Calculated properties

monoclinic HfO2 (space group P21/c), Fe on Hf's site, charge +1, spin 5/2, about C1 symmetry, nucleus: O with 3 Hf at 2.04 to 2.17 Å, 4.01 Å from the atom with the most spin by hybrid DFT (HSE06) -> ¹⁷O isotropic hyperfine coupling constant -1.95 MHz, ¹⁷O anisotropic HFCC A_aniso (A∥ = A_iso + 2A_aniso) -1.68 MHz, oxygen-17 quadrupole coupling constant (QCC) 1.30 MHz, EFG asymmetry parameter η 0.83, spin-up minus spin-down electron count in the atom's Voronoi cell 0.043 electrons, atomic s spin population ρ_s (PAW sphere) 0.002 electrons
α-quartz SiO2 (space group P3221), Sn on Si's site next to a vacancy of O, charge +1, spin 1/2, about C1 symmetry, nucleus: O with 1 Si at 1.60 Å and 1 Sn at 1.93 Å, 1.93 Å from the atom with the most spin by PBEsol on HSE06 geometries (remark: this charge is never the stable one) -> ¹⁷O isotropic hyperfine coupling constant -58.5 MHz, ¹⁷O anisotropic HFCC A_aniso (A∥ = A_iso + 2A_aniso) -12.5 MHz, oxygen-17 quadrupole coupling constant (QCC) -5.63 MHz, spin-up minus spin-down electron count in the atom's Voronoi cell 0.078 electrons